First-principles data

Mo2RhPt in P4/mmm, #123 / MVS / density of states within about 0.4 eV of the Fermi energy 0.757 states/eV per atom
PdCu4Sb in F-43m, #216 / r²SCAN / density of states within about 0.4 eV of the Fermi energy 0.399 states/eV per atom
Sr2Al3Sn in R-3m, #166, Ga_Al defect, 1 in every 12 substituted / MS1 / density of states within about 0.4 eV of the Fermi energy 0.400 states/eV per atom
LaPtGe2 in P2_1/m, #11, Va_Pt[0] defect, 32-atom simulation cell / revTPSS / density of states within about 0.4 eV of the Fermi energy 0.425 states/eV per atom
AgCuTl2Cl6 in I4/mmm, #139, Va_Cl[0] defect (site 2 of 2), 30-atom simulation cell / r²SCAN / density of states within about 0.4 eV of the Fermi energy 0.293 states/eV per atom
ScPt3Al2 in P6_3/mmc, #194 / r²SCAN / density of states within about 0.4 eV of the Fermi energy 0.266 states/eV per atom
Pt3TeSSe4 in P3m1, #156, Bi_Se defect (site 4 of 4), 1 in every 16 substituted / optB88-vdW / density of states within about 0.4 eV of the Fermi energy 0.286 states/eV per atom
HfNi3Zn2 in P-3m1 / HSE / density of states within about 0.4 eV of the Fermi energy 0.428 states/eV per atom